DFT results

Q: What does DFT-r2SCAN give for an O atom (bonded to 2 In and 2 Zn; 3.24 Å from the defect) at an O vacancy holding one H (charge +1; as H on metal; the missing O was bonded to 1 In, 1 Ga and 1 Zn; nearest metals Ga at 1.9 Å, Zn at 2.3 Å, In at 2.6 Å, Zn at 3.0 Å and In at 3.5 Å) in amorphous In-Ga-Zn oxide (In:Ga:Zn = 4:2:3) (remark: not checked against measurements; a learned potential made the glass; without the cell's charged background, about 0.2 eV higher per unit of positive charge; with the core hole its sign may differ)?
A: The O 1s XPS binding energy shift (initial-state approximation) referenced to the mean of all O sites in the defect-free film is 0.43 eV and the defect-induced initial-state shift in the O 1s binding energy of the same atom is 0.10 eV.

Task: estimate the transition-state theory on rev-vdW-DF2//r2SCAN+rVV10 result for the reaction O-H* + MoCp2H2 → O-MoH(C5H5)2* + H2 (MoCp2H2 = bis(cyclopentadienyl)dihydridomolybdenum) on β-Si3N4(0001) with mixed OH/NH termination (6.0 and 6.0 groups per nm², respectively) (1.50 nm² periodic slab, gas held at 10 Pa) (remark: this method missed its lab check on sticking probabilities; the slab has a lower form; with estimated vibrations).
Answer: Arrhenius activation energy at 250 °C, relative to the adsorbed state 1.47 eV, log10[k(250 °C)/s⁻¹] for the adsorbed precursor state reacting -1.0, base-10 logarithm of the reverse rate coefficient in s⁻¹ at 250 °C 0.0 and log10 of the reactive uptake coefficient at 250 °C -12.3

Task: estimate the PBEsol + Boltzmann transport with a constant mean free path result for Lu2Ni2In (space group P4/mbm) (r2SCAN structure) (remark: the same calculation in r2SCAN missed its lab check).
Answer: apparent carrier density 1/(e·abs(⟨R_H⟩)) at 295 K 5.75 ×10²² cm⁻³ and Hall mobility at 295 K normalized to a 1 nm mean free path 0.726 cm2/V·s

Task: estimate the ωB97M-V//ωB97X-D3(BJ) result for the reaction AlHCl2⁺(g) → AlHCl⁺(g) + Cl(g) (remark: not checked against measurements).
Answer: energy of dissociation at 0 K 1.30 eV